{"compound": "Mo2Se4Te2Zr", "space_group": "Cm, no. 8", "system": "+1.5% biaxial strain in the (010) plane", "method": "r2SCAN+rVV10", "density of states within about 0.2 eV of the Fermi level [states/eV per atom]": 0.428, "energy relative to the unstrained cell [meV/atom]": 2.188, "mean in-plane stress, positive in tension [GPa]": 1.104}